Computed values

Al7In24SbN32 (P1)
functional: r2SCANh
computed band gap in the presence of spin-orbit coupling: 0.85 eV
theoretical density: 6.40 g cm⁻³
energy relative to the most stable decomposition products: 94 meV atom⁻¹

K2Zn2O3 (potassium zinc oxide) (P2_1/c)
functional: an optimally tuned hybrid with spin-orbit coupling
computed band gap: 4.1 eV

KCuO (potassium copper oxide) (I4/mmm)
functional: HSE06
computed band gap: 2.9 eV

lead-tin yellow type I (P4_2/mbc)
functional: r2SCAN
remark: no self-trapped carrier was found
energy gain on self-trapping of an excess electron: 0.00 eV

Zr5CrSb2 (I4/mcm), (100) surface
functional: r2SCAN
r²SCAN ΔE_ads(H): -1.22 eV

Fe-Ni compound Fe5Ni2 (I4/mmm), (107) surface
functional: r2SCAN
WF: 4.8 eV

Gd2VO8As (I-4m2)
functional: HSE06
computed band gap: 5.0 eV

MnNiAs (manganese nickel arsenide) (Pnma), (210) surface
functional: r2SCAN
surface energy: 0.9 J/m²

Sc2Sn2O7 (scandium tin oxide) (Pmmn)
functional: HSE06
computed smallest valence-to-conduction band separation at the same k-point: 2.88 eV

NaCl-type barium sulfide
functional: HSE06
heat of formation: -2.3 eV per atom
experiment: formation enthalpy = -460 kJ/mol (298 K)

SnSe3 (tin selenide) (P2_1/m), (10-2) surface
functional: r2SCAN+rVV10
surface energy: 0.3 J/m²

Hf7MoO16 (hafnium molybdenum oxide) (Fm-3m)
functional: r2SCAN0
heat of formation: -3.6 eV per atom